First-principles data

near-interface N vacancy in Si₃N₄/GaN(11̄00), 2.5 Å into the amorphous Si3N4 from interface 2, at a site bonded to 3 Si; TASK (remark: one site in one model; the same calculation in HSE06 missed its lab check); effective correlation energy U (charge +1) 2.72 eV; effective correlation energy U (charge 0) 0.70 eV
monolayer MoSe2, etch step F2(g) → 2 F (together on 1 Se) (F2 breaking its F-F bond), 1.51 nm² cell; r2SCAN+rVV10 (remark: charges from the smooth valence density); total Bader charge of the atoms that came from the gas (with the products adsorbed) -1.21 e
gaseous LaCp2(SH), name: bis(cyclopentadienyl)(sulfanyl)lanthanum; ωB97M-V//ωB97X-D3(BJ); change in the cation's energy on relaxing from the neutral's geometry -0.72 eV; change in the anion's energy on relaxing from the neutral's geometry -0.11 eV
4H-SiC (P63mc), B on Si's site next to Ga on Si's site, in its lowest form at each charge; r²SCAN (remark: not checked against measurements); lowest principal value of the elastic dipole (positive if it expands the crystal) (charge 0) -9.3 eV; middle principal value of the elastic dipole (positive if it expands the crystal) (charge 0) 0.5 eV; highest principal value of the elastic dipole (positive if it expands the crystal) (charge 0) 1.4 eV
niobium adatom on Si-terminated NbSi₂(101̄2) bearing 9.8 preadsorbed Si atoms per square nanometre, 1.53 nm² cell; r2SCAN+rVV10//rev-vdW-DF2 (remark: the same calculation in rev-vdW-DF2 missed its lab check on clean surfaces; the surface itself rearranges); formation energy (against Nb(s)) -1.12 eV; change in adsorption energy from the clean surface (positive if weaker) -1.07 eV
NbOI₂-type phase of monolayer NbOI₂, at +4% strain along the metal-oxygen chain axis with the other axis held, relaxed from a polar start; r²SCAN (remark: the same calculation in r2SCAN+rVV10 missed its lab check); polar displacement of the metals along the metal-oxygen chain axis 0.261 Å
substitutional N on an O site near the amorphous HfO₂/amorphous In₃GaZn₂O₈ interface, 2.6 Å into the amorphous In3GaZn2O8 from interface 1; HSE (remark: one site in one model; a metastable level; the glass itself may hold the carrier; this method missed its lab check); transition level above valence band of amorphous In3GaZn2O8 (0/-1) 1.28 eV
amorphous 1:4:1 indium-gallium-zinc oxide, O atom (neighbours Ga at 1.84 Å (which has 4 O), Ga at 1.89 Å (4 O), Ga at 1.94 Å (4 O); 2.73 Å from the defect) at an O vacancy (charge +1; the missing O was bonded to 2 Ga and 1 Zn; nearest metals Ga at 1.7 Å, Zn at 1.7 Å, Ga at 2.9 Å, Ga at 3.1 Å and Ga at 3.3 Å); HSE06 on r2SCAN geometries (remark: a learned potential made the glass; this form is never the stable one in HSE06); net s spin on the atom (in its PAW sphere) 0.008 electrons; net p spin on the atom (in its PAW sphere) 0.039 electrons
α-AlF₃(011̄2) carrying one AlF₃ adspecies, ligand transfer F* + TiCl4 → Cl* + TiFCl3, which hands Cl to the added Al atom (originally bonded to 5 F; already with 2 Cl in place of as many F), 1.92 nm² cell; transition-state theory on ωB97M-V//r2SCAN+rVV10 (remark: r2SCAN+rVV10 missed its lab check on barriers; a higher saddle may lie on the way; a lower path may exist; other bonds change too; the barrier may be largely the molecule's release from another site; the products lie above the transition state); log10 of the rate constant of crossing the barrier in s⁻¹ (from the adsorbed state, 150 °C) 3.4; log10 of the rate constant of crossing the barrier in s⁻¹ (from the adsorbed state, 250 °C) 5.3; log10 of the rate constant of crossing the barrier in s⁻¹ (from the adsorbed state, 350 °C) 6.6
elementary step Zn(C₂H₅)₂* + * → Zn(C₂H₅)* + C₂H₅* on Ni(111); optB88-vdW//rev-vdW-DF2 (remark: this method puts whole depositions too far uphill); reaction energy (each species adsorbed separately) -0.83 eV
CH₃C(C)NC(CH₂)NC(CH₂)CH₂ adsorbed on Al/Cu-terminated η2-CuAl(001) (axes b < c < a); rev-vdW-DF2 (remark: this method missed its lab check); formation energy (against CH4(g), NH3(g) and H2(g)) 8.61 eV
substitutional Zn on the Ti site in amorphous TiN, mean over sites; r²SCAN (remark: not checked against measurements; a learned potential made the glass; only 2 sites gave a value; sites were chosen for an easy hop of the host's atom); binding energy to a neighbouring Ti vacancy (positive if they attract) -0.17 eV
the reaction Rh(EtCp)(chd)* → Rh(EtCp)* + chd* on Rh(211) precovered with 7.9 NH per nm², 1.78 nm² cell, chd: 1,3-cyclohexadiene; RPBE//rev-vdW-DF2 (remark: any barrier to entering the layer is left out); energy of the transition state relative to the gas-phase reactant 3.58 eV
cubic scandium sesquioxide, vacancy-assisted diffusion of substitutional zirconium on scandium sites, path: the lowest for long-range travel, charge -2; r²SCAN (remark: a rival form or path lies close; not checked against measurements); lowest principal value of the saddle's elastic dipole less the ground state's orientation average (positive if it expands the crystal) -18.1 eV; middle principal value of the saddle's elastic dipole less the ground state's orientation average (positive if it expands the crystal) -1.3 eV; highest principal value of the saddle's elastic dipole less the ground state's orientation average (positive if it expands the crystal) 4.2 eV
sapphire (aluminum(III) oxide), pair made of substitutional gallium on the aluminum site and an oxygen-site vacancy, charge +1, spin 1/2, about C1 symmetry, nucleus: O with 4 Al at 1.88 to 1.96 Å, 3.13 Å from the atom with the most spin; PBEsol on HSE06 geometries (remark: this charge is never the stable one); isotropic ¹⁷O hyperfine coupling a -17.5 MHz; axial ¹⁷O hyperfine coupling b (A∥ = a + 2b) -4.23 MHz; quadrupole coupling eQVzz/h of ¹⁷O 2.55 MHz; net spin on the atom (in its Voronoi cell) 0.035 electrons
adsorbate-free Ir(111), Co atom (bonded to N and 3 C) of intact adsorbed Co(CO)3(NO), coverage 0.98 per nm²; RPBE ΔSCF on r2SCAN+rVV10 geometries (remark: its lab check passed, but had no case like this; its calibration, in a metal, may not carry over; at best metastable, as a reacted form is lower; less sure for a transition metal in a compound); core-level Co 2p3/2 binding energy (from the Fermi level, calibrated to one measured line) 779.11 eV
amorphous 10:1:1 indium-gallium-zinc oxide, In atom (bonded to 6 O; 2.84 Å from the defect) at interstitial H (charge +1; as a hydroxyl; nearest metals In at 2.4 Å, In at 2.6 Å, In at 2.7 Å, In at 2.8 Å and In at 3.1 Å); r²SCAN (remark: not checked against measurements; a learned potential made the glass; without the cell's charged background, about 0.2 eV higher per unit of positive charge; with the core hole its sign may differ); initial-state In 1s binding-energy shift (relative to its element's mean in the defect-free film) -0.23 eV; initial-state In 1s binding-energy shift (relative to the same atom without the defect) 0.01 eV
adsorbed-state conversion of Hf(NH₃)Cl₂ into Hf(HCl)(NH₂)Cl on (100)-oriented HfN with hafnium/nitrogen surface termination; rev-vdW-DF2 (remark: this method puts whole depositions too far uphill); reaction energy (each species adsorbed separately) 1.56 eV
A-lanthanum sesquioxide, pair made of substitutional germanium on the lanthanum site and substitutional yttrium on the lanthanum site, charge 0, spin 1/2, about Cs symmetry, nucleus: O with 1 Ge at 1.92 Å, 2 La at 2.47 Å and 1 Y at 2.51 Å, 1.92 Å from the atom with the most spin; HSE (remark: this charge is never the stable one); principal ¹⁷O hyperfine value (smallest in size) -79.3 MHz; principal ¹⁷O hyperfine value (middle in size) -79.8 MHz; principal ¹⁷O hyperfine value (largest in size) -142 MHz; core-polarization part of the isotropic ¹⁷O hyperfine coupling 16.4 MHz
gas-phase dissociative electron attachment e⁻ + SbH2(NEt2) → SbH(NEt2)⁻ + H; B2GP-PLYP-D3(BJ)//ωB97X-D3(BJ) (remark: not checked against measurements); thermochemical threshold energy at 0 K 1.49 eV
amorphous InGaZnO₄ with 6.9 OH groups/nm², N atom (in C8H19N2Ta; bonded to 2 C and Ta) of the adsorbed product of the step O-H* + O-Ta(NtBu)(NEt2)2* → (O)2Ta(NtBu)(NEt2)* + HNEt2 (earlier: Ta(NtBu)(NEt2)3 binds at O-H and loses NEt2 as HNEt2), coverage 0.86 per nm²; HSE06 ΔSCF on r2SCAN+rVV10 geometries (remark: not checked against measurements; one small patch, and a learned potential made the glass; the surface is metastable, as it has a lower form; the product may have lower forms); core-level N 1s binding-energy shift (relative to N bonded to 2 C and Ta in gaseous Ta(NtBu)(NEt2)3) -0.70 eV
amorphous In-Ga-Zn oxide (In:Ga:Zn = 4:2:3), In atom (bonded to 4 O; to 5 O without the defect; 2.38 Å from the defect) at an O vacancy with one H 3.5 Å away (charge -1; as H on metal; the missing O was bonded to 3 In and 1 Zn; the metals nearest to the vacant site are In at 1.9 Å, In at 2.2 Å, In at 2.2 Å, In at 2.4 Å and Zn at 2.9 Å); r²SCAN (remark: not checked against measurements; a learned potential made the glass; it may ionize in a larger cell; metals trap two of the electrons, and in HSE06 such forms are almost never as stable as charge +1; without the cell's charged background, about 0.2 eV higher per unit of positive charge; with the core hole its sign may differ); initial-state In 1s binding-energy shift (relative to its element's mean in the defect-free film) 0.10 eV; initial-state In 1s binding-energy shift (relative to the same atom without the defect) 0.32 eV
amorphous HfO₂ with 6.7 OH groups/nm², Si atom (bonded to 3 H and N) of intact adsorbed SiH3(NEt2), coverage 0.84 per nm²; HSE06 ΔSCF on r2SCAN+rVV10 geometries (remark: its lab check passed, but had no case like this; one small patch, and a learned potential made the glass); core-level Si 2p3/2 binding energy (from the vacuum level of the adsorbate-free surface, calibrated to one measured line) 105.77 eV
gallium monoarsenide, pair made of substitutional beryllium on the gallium site and substitutional silicon on the gallium site, in its lowest form at each charge; HSE; lowest principal value of the elastic dipole (positive if it expands the crystal) (charge 0) -7.6 eV; middle principal value of the elastic dipole (positive if it expands the crystal) (charge 0) -7.6 eV; highest principal value of the elastic dipole (positive if it expands the crystal) (charge 0) -7.5 eV
W–O bond cleavage in WO₂(OH)-OWO₂OH (a cluster model of WO₃) by NH₃ in aqueous solution, 3 further explicit waters, etchant at 1 mol/L, a path on which the metal first binds the new group; LC-ωPBE-D3(BJ)/SMD//B3LYP-D4 (remark: this method missed its lab check; includes the metal's uptake of water; the metal may hold too few waters; forms with a further bridge, which can be much lower, were left out); Gibbs energy of the reactant complex relative to the separated reactants (25 °C) -73.1 kJ/mol; Gibbs energy of the first transition state relative to the separated reactants (W-N forms, 25 °C) -14.6 kJ/mol; Gibbs energy of the intermediate relative to the separated reactants (with the bond whole and a new group other than water on the metal, 25 °C) -60.3 kJ/mol; Gibbs energy of the second transition state relative to the separated reactants (W-O breaks, 25 °C) -22.1 kJ/mol
Te-doped BAs (F-43m, 6.25% of As sites substituted, 2.3×10²¹ cm⁻³), periodic array of neutral dopants, at the undoped r2SCAN lattice; r²SCAN (remark: not checked against measurements); change from spin-orbit coupling in the Fermi level's depth in the band (undoped host with as many electrons in rigid bands) 0.000 eV
monoclinic ZrO2 (P21/c), N on O's site next to Ta on Zr's site, charge +1, spin 1/2, on the O site with 3 Zr at a mean 2.09 Å, about C1 symmetry, nucleus: N with 1 Ta at 2.03 Å and 2 Zr at 2.18 to 2.25 Å, part of the defect and with the most spin; HSE (remark: this charge is never the stable one); isotropic ¹⁴N hyperfine coupling a 18.7 MHz; axial ¹⁴N hyperfine coupling b (A∥ = a + 2b) 36.3 MHz; quadrupole coupling eQVzz/h of ¹⁴N 6.16 MHz; field-gradient asymmetry η 0.14; net spin on the atom (in its Voronoi cell) 0.841 electrons; net s spin on the atom (in its PAW sphere) 0.017 electrons
amorphous 3:2:1 indium-gallium-zinc oxide, O atom (neighbours Ga at 1.89 Å (which has 5 O), Ga at 1.96 Å (5 O), In at 2.33 Å (5 O), In at 2.64 Å (6 O); 2.73 Å from the defect) at interstitial H (charge -1; as H on metal; nearest metals In at 1.9 Å, In at 2.2 Å, In at 2.7 Å, In at 2.8 Å and Ga at 2.9 Å); r²SCAN (remark: such values missed their lab check; a learned potential made the glass; usually not the lowest form at this charge); quadrupole coupling C_Q of ¹⁷O 3.59 MHz; field-gradient asymmetry η 0.48
a-GaZnO (Ga:Zn = 5:1), O atom (bonded to 2 Ga and 1 Zn; 3.07 Å from the defect) at an O vacancy (charge 0; the missing O was bonded to 2 Ga and 1 Zn; nearest metals Ga at 1.6 Å, Ga at 1.7 Å, Zn at 2.6 Å, Ga at 3.0 Å and Ga at 3.3 Å); r²SCAN (remark: such values missed their lab check; a learned potential made the glass); quadrupole coupling C_Q of ¹⁷O 6.34 MHz; field-gradient asymmetry η 0.39
amorphous SiO₂ with a surface OH density of 4.1 nm⁻², etch step (*O)SiF3 + Cl2(g) → *OCl + SiClF3(g) (Cl2 breaking the last Si-O back bond; once the site has reacted with 1 HF), at the Si that starts bonded to F at 1.56, F at 1.57, F at 1.58 and O at 1.59 Å, whose 1.59 Å bond breaks, 1.45 nm² cell; rev-vdW-DF2//r2SCAN+rVV10 (remark: r2SCAN+rVV10 missed its lab check on barriers; a lower path may exist; one patch of a glass that a learned potential made; one site of one small amorphous model; the surface is metastable, as it has a lower form); activation barrier (from the adsorbed state) 3.16 eV; transition-state energy (relative to the separated reactants) 2.77 eV; reverse barrier (from the adsorbed products) 1.74 eV; overall barrier (largest rise from any state to a later one, desorption included) 3.16 eV
Pd3Si-terminated Fe2P-type Pd2Si(0001) / 7.4 O atoms per nm² / Pd3Si2-terminated Fe2P-type Pd2Si(0001) junction, listed from the bottom up, close-packed rows parallel, the two leads aligned; RPBE (remark: the same calculation in r2SCAN missed its lab check; an idealized interface; the parted faces rebuild; a lower structure may exist); work of separation (at the weakest cut) 1.30 J/m²
ZB AlN containing 12.5% gallium and 12.5% lutetium (cation basis), stress-free, one quasi-random Al36Ga6Lu6N48 cell; r2SCAN+rVV10; volume per cation site 22.34 Å³